DFT results

Calculations on Cu substituting for Mg in antiperovskite MgCo3C (Pm-3m) (12.5% Cu) with PBEsol+DMFT yield a largest screened d-shell local moment in the paramagnetic phase of 0.395 μB and a maximum instantaneous local moment of a d shell of 1.446 μB. Calculations on intermetallic Sc4MnAl3 (P4/mmm) with PBEsol+DMFT yield a largest screened d-shell local moment in the paramagnetic phase of 3.136 μB and a maximum instantaneous local moment of a d shell of 3.393 μB. With PBEsol+DMFT, we obtain for MoVSe4 (molybdenum vanadium selenide) (P-3m1) a largest screened d-shell local moment in the paramagnetic phase of 0.656 μB and a maximum instantaneous local moment of a d shell of 1.900 μB. Calculations on intermetallic WPd2 (I4/mmm) with PBEsol+DMFT yield a largest screened d-shell local moment in the paramagnetic phase of 0.017 μB and a maximum instantaneous local moment of a d shell of 0.758 μB. Calculations on intermetallic Rh2Co3(101) surface (I4/mmm) (film thickness 7.7 Å) with PBEsol+DMFT yield a largest screened d-shell local moment in the paramagnetic phase of 1.340 μB, a maximum instantaneous local moment of a d shell of 1.819 μB and a mass enhancement m*/m of 2.477. With PBEsol+DMFT, we obtain for intermetallic La3IrNi2Zn3(10-10) surface (P-62m) (film thickness 6.2 Å) a largest screened d-shell local moment in the paramagnetic phase of 0.044 μB, a maximum instantaneous local moment of a d shell of 0.969 μB and a mass enhancement m*/m of 1.070. Calculations on the Va_Cu^× defect in intermetallic ScCoCuIn (F-43m) (32-atom simulation cell) with PBEsol+DMFT (remark: doubtful: the cell, or its vacuum, may be too small for this result) yield a largest screened d-shell local moment in the paramagnetic phase of 1.259 μB and a maximum instantaneous local moment of a d shell of 1.685 μB. With PBEsol+DMFT, we obtain for the Zr_Hf defect in intermetallic HfMn (Fd-3m) (1 of 12 replaced) a largest screened d-shell local moment in the paramagnetic phase of 0.655 μB and a maximum instantaneous local moment of a d shell of 2.151 μB. Calculations on intermetallic TiMnCu4In2 (P4/mmm) with PBEsol+DMFT yield a largest screened d-shell local moment in the paramagnetic phase of 3.568 μB and a maximum instantaneous local moment of a d shell of 3.690 μB. Calculations on the Cr_Mg defect in spinel V2MgO4 (Fd-3m) (1 of 4 replaced) with PBEsol+DMFT (remark: not the ground state) yield a largest screened d-shell local moment in the paramagnetic phase of 3.796 μB and a maximum instantaneous local moment of a d shell of 3.865 μB. Calculations on the Va_Zn^× defect in intermetallic Co3Zn (P-6m2) (36-atom simulation cell) with PBEsol+DMFT yield a largest screened d-shell local moment in the paramagnetic phase of 0.828 μB and a maximum instantaneous local moment of a d shell of 1.617 μB. Calculations on Mo3VSe8 (Pmm2) with PBEsol+DMFT yield a largest screened d-shell local moment in the paramagnetic phase of 0.364 μB and a maximum instantaneous local moment of a d shell of 1.843 μB. Calculations on the Sc_Ge defect in MnGaGe (manganese gallium germanide) (P4/nmm) (1 of 8 replaced) with PBEsol+DMFT yield a largest screened d-shell local moment in the paramagnetic phase of 2.665 μB and a maximum instantaneous local moment of a d shell of 3.067 μB. Calculations on a (010) film of intermetallic HfCo6Zn5 (t_film ≈ 12 Å, surface ∥ parent {110}_cubic, outermost Zn → In) with PBEsol+DMFT yield a largest screened d-shell local moment in the paramagnetic phase of 0.368 μB, a maximum instantaneous local moment of a d shell of 1.415 μB and a mass enhancement m*/m of 1.630. Calculations on intermetallic NbPtAu(001) surface (Cmcm) (film thickness 4.6 Å) with PBEsol+DMFT yield a largest screened d-shell local moment in the paramagnetic phase of 0.218 μB, a maximum instantaneous local moment of a d shell of 1.764 μB and a mass enhancement m*/m of 1.114. Calculations on a (111) film of Ti6Al2C (about 14 Å thick (on the ordered crystal's own axes), with Ga for the outermost Al) with PBEsol+DMFT yield a largest screened d-shell local moment in the paramagnetic phase of 0.356 μB and a maximum instantaneous local moment of a d shell of 1.642 μB. With PBEsol+DMFT, we obtain for Sr3HfNb2O9 (strontium hafnium niobium oxide) (P4/mmm) a largest screened d-shell local moment in the paramagnetic phase of 0.139 μB and a maximum instantaneous local moment of a d shell of 1.492 μB. Calculations on intermetallic Nb4Co3 (P6/mmm) with PBEsol+DMFT yield a largest screened d-shell local moment in the paramagnetic phase of 0.190 μB, a maximum instantaneous local moment of a d shell of 1.755 μB and a mass enhancement m*/m of 1.275. With PBEsol+DMFT, we obtain for TaWV2S8 (tantalum tungsten vanadium sulfide) (Pmm2) a largest screened d-shell local moment in the paramagnetic phase of 0.866 μB and a maximum instantaneous local moment of a d shell of 1.940 μB. With PBEsol+DMFT, we obtain for the Br_O defect (site 1 of 3) in Sr2Cu3O5 (strontium copper oxide) (Cmmm) (20% Br substitution) a largest screened d-shell local moment in the paramagnetic phase of 0.287 μB and a maximum instantaneous local moment of a d shell of 0.896 μB. Calculations on intermetallic Hf2PdCu (P4/mmm) with PBEsol+DMFT yield a largest screened d-shell local moment in the paramagnetic phase of 0.028 μB, a maximum instantaneous local moment of a d shell of 0.827 μB and a mass enhancement m*/m of 1.004. Calculations on Na2NiO2 (sodium nickel oxide) (Cmc2_1) with PBEsol+DMFT yield a largest screened d-shell local moment in the paramagnetic phase of 1.813 μB and a maximum instantaneous local moment of a d shell of 1.887 μB. With PBEsol+DMFT, we obtain for cubic perovskite NbBaO3 a largest screened d-shell local moment in the paramagnetic phase of 0.203 μB and a maximum instantaneous local moment of a d shell of 1.488 μB. With PBEsol+DMFT, we obtain for ordered Hf0.8Zr0.2Co(110) surface (P4/mmm) (film thickness 6.6 Å) a largest screened d-shell local moment in the paramagnetic phase of 0.298 μB, a maximum instantaneous local moment of a d shell of 1.482 μB and a mass enhancement m*/m of 1.316.